- TiSc2Se4 (#65): DFT-PBEsol longitudinal wave velocity of the polycrystalline aggregate 4.976 km/s, polycrystalline transverse sound velocity 2.919 km/s, Debye characteristic temperature from elastic data 348.5 K
- Mo5Ta (#10), uniaxial strain ε = +2% along [100]: EAM (force field) lowest zone-center optical phonon frequency (negative if imaginary) 137.3 cm-1
- VF2Cl2 (#13): DFT (r2SCAN) calculated band-gap energy 0.40 eV
- chalcopyrite beryllium silicon nitride (#122): DFT-PBEsol lowest zone-center optical phonon frequency (negative if imaginary) 433.4 cm-1, Tr(κ_L)/3 at 300 K 184.6 W m-1 K-1, 300 K lattice thermal conductivity (LTC) transverse to the c axis 174.1 W m-1 K-1, lattice thermal conductivity κ_L along c at 300 K 205.4 W m-1 K-1, directionally averaged lattice thermal conductivity at 300 K without isotope scattering 193.3 W m-1 K-1
- Al2Co (#189): DFT (r2SCAN) ΔH_f -0.35 eV per atom
- CuNi4Zr (#216): DFT-PBEsol mean atomic volume 12.2 Å^3/atom
- SnTi6Sb2 (#189): BLYP (remark: doubtful: the average over energy may be far from the value at the Fermi level itself, and can even change the other way) D(E) averaged from about 0.2 eV below to about 0.2 eV above E_F 0.747 states/eV per atom
- MoVSi3Ge (#8): DFT (LDA) (remark: doubtful: it includes the strain energy of another functional's geometry) mixing enthalpy with respect to C2/m VMoSi4 and C2/m VMoGe4 18.25 meV/atom
- ordered In0.5Ga0.5BN2 (#38), uniaxial strain ε = +1.2% along [010]: DFT-PBEsol static dielectric constant ε_0 17.4
- FeNb11 (#71): hybrid DFT (HSE06) ΔH_f 0.11 eV per atom
- ordered Mg2Ge0.5Sn0.5 (#166): DFT-PBEsol stiffness matrix element C44 34.75 GPa, Poisson's ratio ν_H in the Hill approximation 0.228, longitudinal wave velocity of the polycrystalline aggregate 5.151 km/s, polycrystalline transverse sound velocity 3.057 km/s, Debye characteristic temperature from elastic data 352.1 K
- GaCuCl4 (#82): vdW-DF (remark: doubtful: it relaxed to a cell whose proportions differ from the given one's by over 8%) stiffness matrix element C33 22.38 GPa, stiffness matrix element C44 10.71 GPa, Poisson's ratio ν_H in the Hill approximation 0.284, longitudinal wave velocity of the polycrystalline aggregate 2.793 km/s, polycrystalline transverse sound velocity 1.535 km/s, Debye characteristic temperature from elastic data 169.6 K
- ordered Ba0.75Sr0.25ClBr (#107): PET-OMAD-S (machine-learned potential) bulk modulus B 31 GPa
- ordered Mg0.5Cd0.25Zn0.25S (#160): hybrid DFT (HSE06) calculated band-gap energy 2.06 eV
- KRbLaYTe4 (P2/m), +0.8% biaxial strain in the (001) plane: hybrid DFT (HSE06) mean atomic volume 39.0 Å^3/atom
- GaAl2N3 (Immm): DFT (r2SCAN) bulk modulus B 267 GPa
- CoNiAl4 (P4/mmm): PBEsol+DMFT largest local d moment surviving at long times in the paramagnet 0.159 μ_B, largest unscreened (instantaneous) d-shell local moment 1.314 μ_B, effective mass enhancement 1.200
- Pt3HfMg2 (#123): optB86b-vdW D(E) averaged from about 0.2 eV below to about 0.2 eV above E_F 0.398 states/eV per atom
- Hg3Cd3Se5Te (#156): PET-OMAD-S (machine-learned potential) (remark: without LO-TO splitting) top zone-centre optical mode 186 cm-1
- CaLaIrCu (Amm2): MS1 D(E) averaged from about 0.2 eV below to about 0.2 eV above E_F 0.563 states/eV per atom, average band velocity magnitude at E_F 3.972 10⁵ m/s
- ordered Mg0.4Cd0.4Zn0.2S (#44): DFT-PBEsol hole effective mass (harmonic mean over directions) 0.506 m0, G_VRH 19.91 GPa, polycrystalline Young's modulus (Hill) 54.02 GPa, Poisson's ratio ν_H in the Hill approximation 0.356, longitudinal wave velocity of the polycrystalline aggregate 4.939 km/s
- La2Al3Ga (Pmm2): OFR2 calculated band-gap energy 0.00 eV
- GeSi3 (P-6m2), -1% biaxial strain in the (0001) plane: hybrid DFT (HSE06) calculated minimum direct band gap 1.621 eV
- MoTa4 (#166), uniaxial strain ε = +0.75% along [11-20]: OFR2 mean atomic volume 17.3 Å^3/atom
- Ag2Au2SnSb (P4mm): DFT-PBEsol ΔH_f -0.08 eV per atom
- Ca3Sb2S4Te2 (R-3m), -1.5% biaxial strain in the (0001) plane: HSE06+D3(BJ) (remark: without LO-TO splitting) top zone-centre optical mode 342 cm-1
- InLaSe2 (#160): PET-OMat-S (machine-learned potential) (remark: without LO-TO splitting) top zone-centre optical mode 146 cm-1
- SnOsTaLi (#216): DFT (r2SCAN) calculated minimum direct band gap 1.814 eV
- Pb3SeO4I2 (Amm2): DFT-PBEsol ΔH_f -0.98 eV per atom
- Cu5Sr (#216), fixed SrAu5 cell: DFT-PBEsol lowest zone-center optical phonon frequency (negative if imaginary) -62.42 cm-1
- AgInTe2 (I-42m): GAM (remark: doubtful) average high-frequency dielectric constant 7.524, directionally averaged long-wavelength refractive index 2.743; vs expt.: AgInTe2 (I-42d): electronic permittivity = 6.48 (300 K, E perpendicular to [111]); AgInTe2 (chalcopyrite, I-42d): refractive index = 3.4
- AlNi2Mo (#123): DFT-PBEsol Debye characteristic temperature from elastic data 503.5 K